DFT results

amorphous InGaZnO4 quenched at 3 K/ps, O atom (bonded to 1 In, 1 Ga and 1 Zn; 3.32 Å from the defect) at an O vacancy holding one H (charge +1; as H on metal; the missing O was bonded to 1 In, 1 Ga and 1 Zn; nearest metals Ga at 1.9 Å, Zn at 1.9 Å, In at 2.2 Å, Ga at 3.5 Å and Ga at 3.5 Å) by r2SCAN meta-GGA (remark: not checked against measurements; a learned potential made the glass; without the cell's charged background, about 0.2 eV higher per unit of positive charge; with the core hole its sign may differ) -> initial-state oxygen 1s core-electron binding energy minus its mean value in the film without defects -0.24 eV, initial-state ΔBE(O 1s) vs. the same atom without the defect 0.15 eV
amorphous indium-zinc oxide (1:5 In:Zn), O atom (neighbours Zn at 1.89 Å (which has 4 O), Zn at 1.96 Å (4 O), Zn at 2.07 Å (5 O), In at 2.24 Å (6 O); 3.65 Å from the defect) at an O vacancy holding one H (charge -1; as H on metal; the missing O was bonded to 2 In and 2 Zn; nearest metals Zn at 1.8 Å, In at 2.3 Å, In at 2.4 Å, Zn at 2.7 Å and Zn at 3.6 Å) by r2SCAN meta-GGA (remark: not checked against measurements; a learned potential made the glass; it may ionize in a larger cell; metals trap two of the electrons, and in HSE06 such forms are almost never as stable as charge +1; without the cell's charged background, about 0.2 eV higher per unit of positive charge; with the core hole its sign may differ) -> initial-state oxygen 1s core-electron binding energy minus its mean value in the film without defects -0.55 eV, initial-state ΔBE(O 1s) vs. the same atom without the defect -0.56 eV
amorphous indium-gallium oxide (1:5 In:Ga), O atom (bonded to 3 Ga; 3.36 Å from the defect) at an O vacancy holding one H (charge -1; as H on metal; the missing O was bonded to 1 In and 2 Ga; nearest metals In at 1.9 Å, Ga at 2.0 Å, Ga at 2.8 Å, Ga at 3.5 Å and Ga at 3.6 Å) by r2SCAN meta-GGA (remark: not checked against measurements; a learned potential made the glass; it may ionize in a larger cell; metals trap two of the electrons, and in HSE06 such forms are almost never as stable as charge +1; without the cell's charged background, about 0.2 eV higher per unit of positive charge; with the core hole its sign may differ) -> initial-state oxygen 1s core-electron binding energy minus its mean value in the film without defects 0.01 eV, initial-state ΔBE(O 1s) vs. the same atom without the defect 0.09 eV
amorphous indium-zinc oxide (1:2 In:Zn), O atom (bonded to 1 In and 3 Zn; 3.47 Å from the defect) at an O vacancy (charge +2; the missing O was bonded to 1 In and 3 Zn; nearest metals Zn at 1.8 Å, In at 2.5 Å, Zn at 2.5 Å, Zn at 2.6 Å and In at 3.3 Å) by r2SCAN meta-GGA (remark: not checked against measurements; a learned potential made the glass; includes a lasting rearrangement of the glass; without the cell's charged background, about 0.2 eV higher per unit of positive charge; with the core hole its sign may differ) -> initial-state oxygen 1s core-electron binding energy minus its mean value in the film without defects 0.58 eV, initial-state ΔBE(O 1s) vs. the same atom without the defect -0.08 eV
amorphous Ga-Zn oxide (Ga:Zn = 5:1), O atom (bonded to 3 Ga; 2.92 Å from the defect) at an O vacancy with one H 3.9 Å away (charge +1; as H on metal; the missing O was bonded to 3 Ga; the metals nearest to the vacant site are Ga at 1.8 Å, Ga at 2.1 Å, Ga at 2.4 Å, Ga at 2.9 Å and Ga at 3.2 Å) by r2SCAN meta-GGA (remark: not checked against measurements; a learned potential made the glass; without the cell's charged background, about 0.2 eV higher per unit of positive charge; with the core hole its sign may differ) -> initial-state oxygen 1s core-electron binding energy minus its mean value in the film without defects 0.80 eV, initial-state ΔBE(O 1s) vs. the same atom without the defect 0.49 eV
amorphous In-Ga-Zn oxide (In:Ga:Zn = 2:3:1), O atom (bonded to 1 In, 1 Ga and 1 Zn; 3.54 Å from the defect) at interstitial H (charge +1; as a hydroxyl; nearest metals Ga at 2.5 Å, Zn at 2.6 Å, Zn at 2.8 Å, In at 2.9 Å and In at 2.9 Å) by r2SCAN meta-GGA (remark: not checked against measurements; a learned potential made the glass; without the cell's charged background, about 0.2 eV higher per unit of positive charge; with the core hole its sign may differ) -> initial-state oxygen 1s core-electron binding energy minus its mean value in the film without defects -0.07 eV, initial-state ΔBE(O 1s) vs. the same atom without the defect 0.04 eV